Computed values

Crystal	Space group	System	Method	Electron affinity (EA) [eV]
wurtsalt ZnZrN2	P3m1	(11-20) surface, 8.2 Å film	LDA	2.63
RbKMgH4	I4mm	(100) surface, 6.1 Å film	PBEsol	1.07
Cu2ZnO3	Pmmn	(100) surface, 3.9 Å film	PBEsol	5.39
ordered Cd0.4Zn0.6S0.8Se0.2	Imm2	(100) surface, 7.9 Å thin film	HSE06	3.63